First-principles data

r2SCAN+rVV10 gives wurtzite ZnO alloyed with Li and In at 8.33% and 8.33% of the cation sites, respectively (zero pressure, one Zn40Li4In4O48 SQS, single-domain state) (remark: not checked against measurements) a C11 of 188 GPa, a C12 of 118 GPa, a C13 of 100 GPa, a C33 of 168 GPa and a C44 of 35 GPa.
HSE06 gives polar Pca2₁ HfO2 with cation-site fractions of 6.25% Y and 6.25% Ta (σ = 0, Hf28Y2Ta2O64 SQS (one configuration), monodomain, direction 1 = longest axis, direction 3 = +P defined from the fluorite structure) (remark: not checked against measurements) a C11 of 364 GPa, a C22 of 414 GPa, a C33 of 405 GPa, a C23 of 132 GPa, a C13 of 104 GPa and a C12 of 139 GPa.
r2SCAN+rVV10 gives wurtzite AlN alloyed with B and Gd at 8.33% and 8.33% of the cation sites, respectively (zero pressure, one Al40B4Gd4N48 SQS, single-domain state) (remark: not checked against measurements) a C11 of 331 GPa, a C12 of 129 GPa, a C13 of 120 GPa, a C33 of 327 GPa and a C44 of 100 GPa.
LDA gives polar orthorhombic (Pca21) Hf0.5Zr0.5O2 with Ce on 6.25% of the cation sites ((001) film at -1% biaxial strain, one quasi-random Hf15Zr15Ce2O64 cell, single domain, axis 1 the long one and 3 along the polarization as counted from fluorite) (remark: not checked against measurements) a C11 of 432 GPa, a C22 of 405 GPa, a C33 of 402 GPa, a C23 of 149 GPa, a C13 of 147 GPa and a C12 of 191 GPa.
r2SCAN gives wurtzite GaN alloyed with Zn and Ti at 12.5% and 12.5% of the cation sites, respectively (zero pressure, one Ga36Zn6Ti6N48 SQS, single-domain state) (remark: not checked against measurements) a C11 of 322 GPa, a C12 of 135 GPa, a C13 of 107 GPa, a C33 of 329 GPa and a C44 of 84 GPa.
r2SCAN+rVV10 gives Gd-substituted polar orthorhombic Hf0.5Zr0.5O2 with Gd on 6.25% of cation sites and 1.56% of the O sites vacant to compensate it (single-domain (001) epitaxial film at -1% in-plane biaxial strain, single Hf15Zr15Gd2O63 SQS, 1 ∥ long axis, 3 ∥ polarization defined relative to the fluorite phase) (remark: not checked against measurements) a C11 of 406 GPa, a C22 of 384 GPa, a C33 of 389 GPa, a C23 of 133 GPa, a C13 of 129 GPa and a C12 of 172 GPa.
LDA gives wurtzite AlN alloyed with Be and Zr at 4.17% and 4.17% of the cation sites, respectively (zero pressure, one Al44Be2Zr2N48 SQS, single-domain state) (remark: not checked against measurements) a C11 of 375 GPa, a C12 of 144 GPa, a C13 of 120 GPa, a C33 of 338 GPa and a C44 of 110 GPa.
LDA gives polar orthorhombic (Pca21) HfO2 ((001) film at -1% biaxial strain, single domain, axis 1 the long one and 3 along the polarization as counted from fluorite) (remark: not checked against measurements) a C11 of 467 GPa, a C22 of 426 GPa, a C33 of 423 GPa, a C23 of 151 GPa, a C13 of 150 GPa and a C12 of 199 GPa.
r2SCAN+rVV10 predicts that Pca21-phase ZrO2 with Si on 6.25% of cation sites, the Si dopants taking adjacent cation planes normal to the polar phase's c axis in succession (fully relaxed Zr30Si2O64 supercell, single-domain, x_1 along the long axis and x_3 along P, with P referenced to fluorite) (remark: not checked against measurements) has a C11 of 292 GPa, a C22 of 368 GPa, a C33 of 356 GPa, a C23 of 124 GPa, a C13 of 89 GPa and a C12 of 122 GPa.
PBEsol gives Ba-substituted polar orthorhombic ZrO2 with Ba on 6.25% of cation sites and 3.12% of the O sites vacant to compensate it (single-domain (111) epitaxial film at +2% in-plane biaxial strain, single Zr30Ba2O62 SQS, 1 ∥ long axis, 3 ∥ polarization defined relative to the fluorite phase) (remark: not checked against measurements; the polar phase is strongly distorted) a C11 of 243 GPa, a C22 of 305 GPa, a C33 of 315 GPa, a C23 of 86 GPa, a C13 of 66 GPa and a C12 of 75 GPa.
PBEsol predicts that wurtzite GaN with Mg on 33.3% of the cation sites and Ta on 16.7% of the cation sites (stress-free, one quasi-random Ga24Mg16Ta8N48 cell, single domain) (remark: not checked against measurements) has a C11 of 244 GPa, a C12 of 114 GPa, a C13 of 96 GPa, a C33 of 186 GPa and a C44 of 69 GPa.
PBEsol predicts that Si-substituted Pca2₁ HfO2, 6.25% of cation sites (single-domain (111) epitaxial film at 0% in-plane biaxial strain, single Hf30Si2O64 SQS, 1 ∥ long axis, 3 ∥ polarization defined relative to the fluorite phase) (remark: not checked against measurements) has a C11 of 292 GPa, a C22 of 371 GPa, a C33 of 370 GPa, a C23 of 132 GPa, a C13 of 86 GPa and a C12 of 121 GPa.
r2SCAN+rVV10 gives polar orthorhombic (Pca21) ZrO2 with Y on 12.5% of the cation sites and compensating vacancies on 3.12% of the O sites ((001) film at +2% biaxial strain, one quasi-random Zr28Y4O62 cell, single domain, axis 1 the long one and 3 along the polarization as counted from fluorite) (remark: not checked against measurements; a more distorted form of the stress-free polar phase is lower) a C11 of 268 GPa, a C22 of 332 GPa, a C33 of 336 GPa, a C23 of 111 GPa, a C13 of 88 GPa and a C12 of 88 GPa.
r2SCAN predicts that polar orthorhombic (Pca21) HfO2 with Y on 6.25% of the cation sites and compensating vacancies on 1.56% of the O sites ((001) film at 0% biaxial strain, one quasi-random Hf30Y2O63 cell, single domain, axis 1 the long one and 3 along the polarization as counted from fluorite) (remark: not checked against measurements) has a C11 of 366 GPa, a C22 of 396 GPa, a C33 of 395 GPa, a C23 of 129 GPa, a C13 of 110 GPa and a C12 of 143 GPa.
r2SCAN+rVV10 gives La-doped wurtzite GaN with La on 8.33% of cation sites ((0001) film, equibiaxial strain +1%, one SQS realization (Ga44La4N48), single polarization domain) (remark: not checked against measurements) a C11 of 291 GPa, a C12 of 119 GPa, a C13 of 99 GPa, a C33 of 324 GPa and a C44 of 82 GPa.
r2SCAN predicts that wurtzite AlN with B on 16.7% of the cation sites ((0001) film at -3% biaxial strain, one quasi-random Al40B8N48 cell, single domain) (remark: not checked against measurements; linear only in small strains) has a C11 of 509 GPa, a C12 of 195 GPa, a C13 of 112 GPa, a C33 of 431 GPa and a C44 of 120 GPa.